Simulation summary

HSE03 run on FeCl3 (ferric chloride), free-standing 2D crystal finished: calculated VBM–CBM gap = 2.77 eV